Computed values

hexagonal FeSe [P6₃/mmc, No. 194] by LDA+SOC → DOS near EF (about ±0.2 eV) 1.118 states/eV per atom, maximum local spin moment 1.494 Bohr magnetons, maximum absolute local orbital moment 0.072 Bohr magnetons
orthorhombic CoPt₃Ni₄ [Imm2, No. 44] by HSE06 hybrid DFT → DOS near EF (about ±0.2 eV) 0.337 states/eV per atom, spin polarisation near the Fermi level -43.14 %, maximum local spin moment 2.377 Bohr magnetons
trigonal SnGeTe₃ [P-31m, No. 162], ε_biax = -3% in the (0001) plane by LDA+SOC → DOS near EF (about ±0.2 eV) 0.342 states/eV per atom
orthorhombic In₂B₃N₄As [Imm2, No. 44], ε_biax = +4.5% in the (001) plane by rev-vdW-DF2 (remark: doubtful: the k-mesh, or the interpolation on it, may be too coarse) → DOS near EF (about ±0.2 eV) 0.249 states/eV per atom